Computed values

Crystal  Symmetry  Case  Theory  Remark  Result
Ti4ZnGeC2  P-6m2  N substituting for C, 1 in 8  DFT-PBEsol  -  substitution energy E_sub -2.17 eV
YRh7  Fm-3m  neutral Y vacancy, 32-atom cell  DFT-PBEsol  -  electronic DOS in a window of about ±0.4 eV centered on the Fermi energy 1.138 states/eV per atom
Sr7H12Br2  P-6  neutral H vacancy (14-fold site), 63-atom cell, from the pure elements  DFT-PBEsol  -  formation energy 1.22 eV
CsSiTe3  Cc  Bi substituting for Si (site 1 of 2), 1 in 8  DFT (LDA)  doubtful: it includes the strain energy of another functional's geometry  substitution energy E_sub 1.08 eV
CaZr5N6  C2/m  -  BEEF-vdW  -  computed E_gap 0.00 eV
MgB2S4  I4/m, no. 87  (100) face, d_slab = 13.5 Å  hybrid DFT (HSE06)  -  E_surf 0.29 J m⁻²
Co4UB  P6/mmm, no. 191  Sr dopant on a U site (18-fold site), substituted fraction x = 1/6  PBEsol+SOC  doubtful  electronic DOS in a window of about ±0.4 eV centered on the Fermi energy 1.256 states/eV per atom; total magnetic moment per cell 6.872 μ_B; max. atomic spin moment ms 1.136 μ_B; maximum absolute m_orb over all atomic sites 0.738 μ_B
Al4CuMo  I4/mmm, no. 139  Ge dopant on an Al site, substituted fraction x = 1/16  hybrid DFT (HSE06)  -  substitution energy E_sub 0.46 eV
SnRuSc2  P4/mmm, no. 123  (110) face, d_slab = 6.8 Å  r²SCAN+SOC  -  electron work function 4.03 eV
AsPN2F4  Cm  -  rVV10  -  computed E_gap 3.48 eV
L21 Co2MnSi  -  Nb dopant on a Si site, substituted fraction x = 1/8  HISS  -  electronic DOS in a window of about ±0.4 eV centered on the Fermi energy 0.412 states/eV per atom; spin polarization near EF -28.98 %; total magnetic moment per cell 42.73 μ_B; max. atomic spin moment ms 3.715 μ_B
Ti5RuFe4  P4/mmm  (110) surface, 8.3 Å film  DFT (LDA)  -  computed E_gap 0.00 eV
CuGeO3  P21/c  (010) surface, 6.8 Å film  DFT (r2SCAN)  -  electron affinity (EA) 5.92 eV
In2Al2PAs3  Amm2  neutral Al-on-P antisite, 32-atom cell, from the pure elements  DFT-PBEsol  -  formation energy 2.91 eV
NiW2B2  Immm, no. 71  S dopant on a B site, substituted fraction x = 1/14  DFT (r2SCAN)  -  electronic DOS in a window of about ±0.4 eV centered on the Fermi energy 0.318 states/eV per atom
ordered Hf0.5Zr0.5O2  I4_1/amd, no. 141  (110) face, d_slab = 5.3 Å  N12  -  computed minimum direct energy gap 2.180 eV